Calculated properties

* Pd5Se (010) (C2/m), 6.5 Å thick: DFT-PBEsol surface energy 1.2 J/m2
* W2TiSiC4 (11-20) (P3m1), 6.4 Å thick: optPBE-vdW (remark: doubtful: it includes the strain energy of another functional's geometry) surface energy 1.5 J/m2
* Zr2Ti4VN7 (Imm2), C at the N position (C_N) (site 2 of 7), with 7.14% carbon: DFT (r2SCAN) density of states within about 0.4 eV of the Fermi level 0.442 states/eV per atom
* Al2SiO5 (Pnnm), In substituting for Si, 1 in 4: TASK net spin moment of the cell 0.999 μB, largest spin moment on one atom 0.488 μB
* Sr2Mg5Ag5 (Pmmm): BEEF-vdW density of states within about 0.4 eV of the Fermi level 0.509 states/eV per atom
* KAgF4 (I4/mcm), O substituting for F, 12.5% O: hybrid DFT (HSE06) calculated widest gap near the Fermi level 3.520 eV, calculated gap between filled and empty levels 3.123 eV, net spin moment of the cell 1 μB, largest spin moment on one atom 0.898 μB
* HfZrAsP (P-3m1): DFT (r2SCAN) density of states within about 0.4 eV of the Fermi level 0.266 states/eV per atom
* GeHfO3 (11-20) (R3m), 5.8 Å thick: hybrid DFT (HSE06) calculated smallest direct gap 4.684 eV
* LaNi4Si (Cmmm), Zr substituting for La, 1 in 6: r2SCAN+rVV10+SOC density of states within about 0.4 eV of the Fermi level 0.614 states/eV per atom
* CaPt2AlSi (100) (P4/nmm), 16.5 Å thick: DFT (r2SCAN) work function 3.9 eV
* SrLaAu3 (Cmcm), (001) surface, 9.1 Å film: r2SCAN+SOC density of states within about 0.2 eV of the Fermi level 0.638 states/eV per atom
* SnSb2Te4 (R-3m), Pt at the Sn position (Pt_Sn), 1-in-4 replacement: optB86b-vdW (remark: doubtful: it includes the strain energy of another functional's geometry) substitution energy 1.1 eV
* SrCuGe (P-6m2): r2SCAN+rVV10 (remark: doubtful) density of states within about 0.4 eV of the Fermi level 0.515 states/eV per atom
* MgF2, slab cut parallel to the (110) plane, approximately 10 Å thick: rVV10 electron affinity 3.2 eV
* Heusler MnRh2Al (110), 8.4 Å thick: optB86b-vdW (remark: doubtful: it includes the strain energy of another functional's geometry) surface energy 2.4 J/m2
* ZrIrGa2 (Cmcm), neutral B interstitial, 32-atom cell, from the pure elements: DFT (r2SCAN) (remark: doubtful) formation energy 1.5 eV
* Cu3Nb2O8 (P-1), Co at the Nb position (Co_Nb), 1-in-4 replacement: DFT-PBEsol (remark: not the ground state) lattice constant a 5.145 Å, lattice constant b 5.323 Å, lattice constant c 5.878 Å, mean distance from the doped site to its 6 nearest neighbours 1.899 Å, change in volume per atom -4.050 %
* Rh (R-3m): r2SCAN+SOC density of states within about 0.2 eV of the Fermi level 1.481 states/eV per atom, mean Fermi velocity 4.016 10⁵ m/s
* InSbTe2 (R3m): PET-OMat-S (machine-learned potential) shear modulus (Hill average) 11.26 GPa, Young's modulus (Hill average) 28.05 GPa, elastic constant C11 32.82 GPa, elastic constant C12 11.29 GPa, elastic constant C13 11.67 GPa, elastic constant C33 30.29 GPa
* AuCu6Sn5 (P-6m2), Mn at the Cu position (Mn_Cu) (site 1 of 3), 1-in-18 replacement: optB88-vdW density of states within about 0.4 eV of the Fermi level 0.389 states/eV per atom, spin polarisation near the Fermi level -7.27 %, net spin moment of the cell 3.179 μB, largest spin moment on one atom 3.203 μB
* YScTe3 (P21/m): HISS+SOC calculated smallest direct gap 1.167 eV, hole mass (harmonic mean over directions) 0.292 m_e
* VMo3Ge5Si3 (Pm), Al at the Ge position (Al_Ge) (site 1 of 5), 1-in-10 replacement: DFT (r2SCAN) density of states within about 0.4 eV of the Fermi level 0.347 states/eV per atom
* Y3SeS2 (P-3m1), neutral N interstitial (N_i), supercell of 24 atoms: HSE12 density of states within about 0.4 eV of the Fermi level 0.320 states/eV per atom
* Mo6Ag (010) (Fmmm), 8.8 Å thick: BEEF-vdW work function 4.7 eV
* Ti4RuFe3 (P4/mmm): mBEEF calculated band gap 0.0 eV
* BaAg2InSn (010) (Imm2), 9.6 Å thick: DFT (r2SCAN) work function 3.2 eV
* Ti3Si (Pm-3n), Nb at the Ti position (Nb_Ti), 1-in-24 replacement: DFT (r2SCAN) lattice constant a 4.990 Å, mean distance from the doped site to its 14 nearest neighbours 2.902 Å, change in volume per atom 0.290 %
* rock-salt CrN (Fm-3m), Sc at the Cr position (Sc_Cr), 1-in-16 replacement: SevenNet-0 (machine-learned potential) (remark: not the ground state) substitution energy -2.9 eV
* Sc2Fe3Si (10-10) (P63/mmc), 4.2 Å thick: DFT-PBEsol net magnetic moment 0.9 μB/atom
* U2N2ICl (P4mm): optPBE-vdW net magnetic moment 0.7 μB/atom
* KAg2VO4 (100) (I-42m), 8.7 Å thick: HISS electron affinity 3.3 eV
* Hf2Zr2S5Te3 (Pm): rev-vdW-DF2 (remark: doubtful: it includes the strain energy of another functional's geometry) formation energy -1.4 eV/atom